Calculated properties

Ti3Ir2Sn3 (#189), Hf substitutional on Ti (Hf_{Ti}), 1 in every 9 substituted by r2SCAN+SOC -> substitutional energy -0.1 eV
Ti2Ta2NbRu5 (#123) by PBEsol -> heat of formation -0.5 eV per atom
Cd3Zn3S4Se2 (#5) by PBEsol (remark: without LO-TO splitting) -> highest Γ-point phonon frequency 303 cm⁻¹
La4IrZn3 (#69) by r2SCAN -> average volume per atom 25 Å³/atom